Simulation summary

Compound	Space group	System	Functional	Remark	Magnetic moment [μB per atom]
Fe₂Al	I4/mmm, #139	-	r²SCAN	doubtful: it relaxed to a cell whose proportions differ from the given one's by over 8%	1.64
MnRu2Sn	R-3m	-	HSE	-	0.00
VMoWS₄	Cm, #8	-	GGA-PBEsol	not the ground state	0.22
Cs₂VI₃F	Immm, #71	-	AM05	-	0.43
MnFeSe₂	P4̄m2, #115	-	sX-LDA	-	2.23
La₂FeZnO₆	R3̄, #148	-	r²SCAN	-	0.40
BaMn₂SbAs	I4mm, #107	-	optB86b-vdW+SOC	not the ground state	0.80
CaRuO₄	I4₁/a, #88	-1% biaxial strain in the (001) plane	optB88-vdW	-	0.00